Simulation summary

zinc-blende indium monophosphide, S_P, charge +1, atom: In with 3 P at 2.54 Å and 1 S at 2.65 Å, 2.6 Å from the defect
functional: PBEsol ΔSCF on r2SCAN geometries
remark: such values missed their lab check, which had only other elements; one k-point can split like atoms by about 0.3 eV
In 3d core-level shift relative to the perfect crystal: 0.52 eV

hydrogen-terminated silicon (100) in the 2×1 reconstruction (one H at each end of every dimer), recoil ejection of Si from the surface, kick along the outward normal to the Si atom, which has 4 Si-Si bonds to the surface and lies 2.61 Å below the highest atom, 1.18 nm² cell at 0 K, one trajectory after a recoil of 12.36 eV
functional: r2SCAN molecular dynamics
max. Si restoring force: 5.62 eV/Å
vertical distance risen by Si at the point of strongest force: 0.72 Å
off-normal flight angle at the point of Si escape: 58 deg
lateral translational energy of Si upon detachment from the surface: 0.18 eV
Ek(slab) when the Si gets clear of the surface: 1.24 eV
max atomic displacement (slab atoms, at the time of Si escape): 1.46 Å

NO⁺ + Br dissociation pathway of isolated BrNO⁺
functional: ωB97M-V//ωB97X-D3(BJ)
remark: not checked against measurements
fragmentation energy at 0 K: 0.52 eV

InGaZnO4 (amorphous, low density, 4.75 g/cm³), In atom (neighbours O at 2.16, 2.19, 2.19 and 2.29 Å; H at 1.72 Å; nearest metal Ga at 2.93 Å; 1.72 Å from the defect) at an O vacancy holding one H (charge -1; as H on metal; the missing O was bonded to 3 In; nearest metals In at 1.6 Å, In at 1.9 Å, In at 2.1 Å, Zn at 3.0 Å and Zn at 3.3 Å)
functional: HSE06 on r2SCAN geometries
remark: such values missed their lab check, which had only other elements; a learned potential made the glass; it may ionize in a larger cell; metals trap two of the electrons, and in HSE06 such forms are almost never as stable as charge +1; the sign means little, as η is near 1
C_Q(¹¹⁵In): -436 MHz
EFG asymmetry parameter η: 0.95

C adsorbed on Ru(10-10), C coverage 1.4 atoms/nm², lowest-energy site
functional: BEEF-vdW on rescaled rev-vdW-DF2 geometries
remark: the same calculation in rev-vdW-DF2 missed its lab check on pure metals
ΔE_ads(C) vs. CH4(g) − 2 H2(g) (< 0 exothermic): 1.58 eV

O-deficient, Tm-doped monoclinic ZrO2 (P21/c), 12.5% of cation sites holding Tm and 3.12% of O sites empty for charge neutrality, no applied stress, one SQS realization with cell contents Zr28Tm4O62
functional: r2SCAN+rVV10
mean Z* of Tm: 3.87 e
mean Z* of Zr: 5.21 e
mean Z* of O: -2.60 e

α-Al2O3 [R-3c], P on O's site, charge -1, no free-carrier scattering, averaged over directions
functional: r2SCAN + T-matrix and Boltzmann transport
remark: this method missed its lab check on dopants that give free carriers; the defect's scattering is probably a little low
κ_lat(300 K) at a defect concentration of 1×10¹⁷ cm⁻³: 39.5 W m⁻¹ K⁻¹
lattice thermal conductivity at 300 K for a defect concentration of 1 × 10¹⁸ cm⁻³: 39.3 W m⁻¹ K⁻¹
lattice thermal conductivity (LTC) with 1 × 10^19 defects/cm^3 at T = 300 K: 37.8 W m⁻¹ K⁻¹
lattice thermal conductivity κL (300 K, 1e20 defects/cm³): 29.1 W m⁻¹ K⁻¹
lattice thermal conductivity at 300 K for a defect concentration of 1 × 10²¹ cm⁻³: 15.0 W m⁻¹ K⁻¹

ruthenium interstitial in amorphous LaAlO3, net charge -1, mean of per-cell minimum-energy sites
functional: DFT-r2SCAN
remark: this method missed its lab check; a learned potential made the glass
dNN of Ru: 2.04 Å